At the r2SCAN on HSE06 geometries level, the Li interstitial neighboring a C substitutional on O (Li_{i}–C_{O}) in beta-Ga2O3 (C2/m, No. 12) (charge 0, spin 1/2, on the O site with 4 Ga at a mean 2.01 Å, about C1 symmetry, nucleus: Ga with 5 O at 1.89 to 2.14 Å, 1 C at 2.00 Å and 1 Li at 2.27 Å, 2.0 Å from the atom with the most spin) (remark: this charge is never the stable one) shows a quadrupole coupling eQVzz/h of ⁶⁹Ga of -50.7 MHz and a net spin on the atom (in its Voronoi cell) of -0.004 electrons.